Calculated properties

MACE-MPA-0 (machine-learned potential) predicts that the (11-20) surface of Pb2SnSSe2 (P-3m1) (6.3 Å film) has a γ_surf of 0.40 J m⁻².
PET-OMat-S (machine-learned potential) predicts that a Mo_Nb[0] center (site 2 of 2) in Nb3MoN4 (P-6m2) (32-atom cell, from the pure elements) has an energy of formation of 1.67 eV.
DFT-HSE06 predicts that the (11-20) surface plane of LaAuZnAs2 (P3m1) (8.6 Å film) has a conduction band minimum below the vacuum level of 3.03 eV.
DFT-PBEsol gives MgPd5Al4 (P4/mmm) an atomic volume of 14.4 Å^3/atom.
DFT-PBEsol predicts that a (100)-oriented film of RuCoNiAl (about 7 Å thick, with Pt for the outermost Al) has a work function of 5.12 eV.
DFT-r2SCAN predicts that a Si_Nb center in L12 NbRu3 (12.5% Si) has an average DOS within approximately ±0.4 eV of the Fermi level of 1.035 states/eV per atom.
DFT-PBEsol gives the (010) surface plane of Ba2AuN2 (C2/c) (4.3 Å film) a γ_surf of 0.55 J m⁻².
HSE12 predicts that the (100) surface of BaCuSn3 (I4mm) (9.8 Å film) (remark: doubtful) has an average DOS within approximately ±0.2 eV of the Fermi level of 0.187 states/eV per atom.